First-principles data

Crystal	Space group	Case	Method	Remark	Result
Ir (iridium)	Fm-3m	unsupported 1.73-nm-thick nanosheet with (100) faces, made, 9 ML, T = 300 K, I ∥ [011]	DFT (r2SCAN)	not checked against measurements	ballistic conductance per width 35.4 G₀/nm; ballistic conductance per cross-sectional area 1.58 ×10¹⁵ S/m²; ratio to the bulk's ballistic conductance per area 0.789; ratio to the bulk's conductivity (at the same constant relaxation time) 0.659
amorphous oxide of Ga and Zn in the atomic ratio 2:1	-	Zn atom (bonded to 4 O; 3.72 Å from the defect) at an O vacancy holding one H (charge -1; as H on metal; the missing O was bonded to 2 Ga and 2 Zn; nearest metals Ga at 1.1 Å, Ga at 1.7 Å, Zn at 2.5 Å, Ga at 3.2 Å and Zn at 3.4 Å)	LAK on r²SCAN geometries	such values missed their lab check; a learned potential made the glass; metals trap two of the electrons, and in HSE06 such forms are almost never as stable as charge +1; includes a lasting rearrangement of the glass	quadrupole coupling C_Q of ⁶⁷Zn -24.2 MHz
hydroxylated monoclinic ZrO₂(-111) with 4.5 bridging OH/nm²	-	reaction O-H* + O-Zr(NMe2)3* → (O)2Zr(NMe2)2* + HNMe2 (later ligand exchange; following O-H* + Zr(NMe2)4 → O-Zr(NMe2)3* + HNMe2; the grafted Zr is bonded to two O of the surface), 1.33 nm² surface cell	r²SCAN+rVV10	other bonds change too	zero-point correction to the reaction energy (to the separated products) -0.03 eV
4H-SiC(0001) surface with each topmost Si atom terminated by one H	-	gain peak (mostly the Si-H stretch of SiH bonded to three C; the lower in wavenumber of 2 such) in the infrared difference spectrum (after less before, reacting groups only, field normal to the surface, 20 cm-1 line width) of the step Si-H* + HfCl4 → Si-HfCl3* + HCl, cell area 1.0 nm²	r²SCAN+rVV10	the product may have lower forms	harmonic wavenumber 2006 cm-1